DFT results

compound; symmetry; case; theory; remark; result
La3Ti4O12; Amm2; -; r²SCAN+D3(BJ); -; electronic DOS in a window of about ±0.4 eV centered on the Fermi energy 0.246 states/eV per atom
In8N3As5; I-4m2; neutral As vacancy (site 1 of 2), 32-atom cell; r2SCAN; -; electronic DOS in a window of about ±0.4 eV centered on the Fermi energy 0.150 states/eV per atom
Pd13Al9; P-3m1; Zn atom occupying an Al lattice site (site 1 of 3), 1 in every 18 substituted; r2SCAN; -; electronic DOS in a window of about ±0.4 eV centered on the Fermi energy 0.307 states/eV per atom
Zr4GeSi; P4/mcc; neutral Ge antisite on the Si site, supercell size: 24 atoms; r²SCAN+SOC; -; electronic DOS in a window of about ±0.4 eV centered on the Fermi energy 0.511 states/eV per atom
Pd9Ag2Sn; P4/mmm; Cd atom occupying a Sn lattice site, 1 in every 4 substituted; PBEsol; -; electronic DOS in a window of about ±0.4 eV centered on the Fermi energy 0.866 states/eV per atom
CaAuCuGe2; I-4m2; neutral Au vacancy, supercell size: 25 atoms; r²SCAN+SOC; -; electronic DOS in a window of about ±0.4 eV centered on the Fermi energy 0.358 states/eV per atom
BaZn3Ga4; P4/mmm; Cd atom occupying a Ga lattice site, 1 in every 16 substituted; r2SCAN; -; electronic DOS in a window of about ±0.4 eV centered on the Fermi energy 0.374 states/eV per atom
FeCoNi3Pt3; C2/m; -; GAM; -; "electronic DOS in a window of about ±0.4 eV centered on the Fermi energy 1.141 states/eV per atom; spin polarisation near the Fermi level -74.35 %; maximum spin magnetic moment on a single atom 3.300 μB"
HfTi3Br10I2; Cm; -; rVV10; -; "electronic DOS in a window of about ±0.4 eV centered on the Fermi energy 0.608 states/eV per atom; spin polarisation near the Fermi level 26.33 %; maximum spin magnetic moment on a single atom 0.815 μB; mixing enthalpy with respect to Amm2 Ti2Br5I and Amm2 Hf2Br5I -15.28 meV per atom"
TiMo2NbSe8; Pmm2; -; r²SCAN+rVV10; -; electronic DOS in a window of about ±0.4 eV centered on the Fermi energy 0.546 states/eV per atom
CoNi3Si4; Pmc21; -; BLYP; -; electronic DOS in a window of about ±0.4 eV centered on the Fermi energy 0.284 states/eV per atom
Y4CuZn2Ga; R-3m; -; r2SCAN; -; electronic DOS in a window of about ±0.4 eV centered on the Fermi energy 0.734 states/eV per atom
Co3Ni5; Pmm2; neutral Co vacancy (site 1 of 3), 32-atom cell; PBEsol; -; "electronic DOS in a window of about ±0.4 eV centered on the Fermi energy 1.245 states/eV per atom; spin polarisation near the Fermi level -64.34 %; maximum spin magnetic moment on a single atom 1.779 μB"
TiPd2; I4/mmm; Au atom occupying a Ti lattice site, 20% Au-doped; LDA; -; electronic DOS in a window of about ±0.4 eV centered on the Fermi energy 0.653 states/eV per atom
ZrCuSn; P31m; neutral Cu antisite on the Sn site (3-fold site), supercell size: 27 atoms; PBEsol; -; electronic DOS in a window of about ±0.4 eV centered on the Fermi energy 0.507 states/eV per atom
Sr2Pd5P2; P4/mmm; La substituting for Sr (16-fold site), 1 in 8; PBEsol; -; electronic DOS in a window of about ±0.4 eV centered on the Fermi energy 0.351 states/eV per atom
YAgAl; P-6m2; -; OFR2; -; electronic DOS in a window of about ±0.4 eV centered on the Fermi energy 0.570 states/eV per atom
Y3InN2; P63/mmc; neutral interstitial Y, supercell size: 36 atoms; PBEsol; -; electronic DOS in a window of about ±0.4 eV centered on the Fermi energy 0.375 states/eV per atom
Zr2O; P-31m; neutral O vacancy (site 2 of 2), supercell size: 27 atoms; r2SCAN; doubtful: the average over energy may be far from the value at the Fermi level itself, and can even change the other way; electronic DOS in a window of about ±0.4 eV centered on the Fermi energy 0.470 states/eV per atom
Pt10GeSi4; C2/m; -; HSE06; -; electronic DOS in a window of about ±0.4 eV centered on the Fermi energy 0.205 states/eV per atom
Mn2FePd3Ni6; Amm2; neutral Mn antisite on the Pd site (next to 2 Fe, 2 Mn, 6 Ni and 2 Pd), supercell size: 24 atoms; r2SCAN; -; "electronic DOS in a window of about ±0.4 eV centered on the Fermi energy 0.510 states/eV per atom; spin polarisation near the Fermi level -40.89 %; total spin moment ms of the cell 35.33 μB; maximum spin magnetic moment on a single atom 3.868 μB"
Ti3PtSi4; Pm; neutral Si vacancy (site 3 of 4), supercell size: 32 atoms; vdW-DF2; -; electronic DOS in a window of about ±0.4 eV centered on the Fermi energy 0.628 states/eV per atom
Ti5Mo3C2N2; C2; -; r2SCAN; -; electronic DOS in a window of about ±0.4 eV centered on the Fermi energy 0.598 states/eV per atom
Hf3TiN4; P4/mmm; -; r2SCAN; -; electronic DOS in a window of about ±0.4 eV centered on the Fermi energy 0.353 states/eV per atom